one additional O atom incorporated in an amorphous W50Si20N30 matrix, in one cell, at the highest saddle of the easiest endless path, with nearby atoms Si 1.69, Si 1.99, W 2.04, W 2.46 Å away, without zero-point energy by PBEsol on rescaled r2SCAN geometries (remark: not checked against measurements; for H in metallic glasses such barriers are mostly above the measured ones; a learned potential made the glass) -> permeation activation energy EP per atom relative to O2 gas in its triplet state -0.41 eV, diffusion activation energy 2.61 eV